Simulation summary

formula	space group	system	functional	calculated bandgap energy [eV]	measured
CoSn2	I4/mcm, tetragonal	biaxially strained by +3% in the (001) plane	LDA	0.0	-
MnSe	Fm-3m, cubic	under 3 GPa pressure	PBE	0.0	MnSe (NaCl type, Fm-3m) at ambient pressure: band gap = 2.5 eV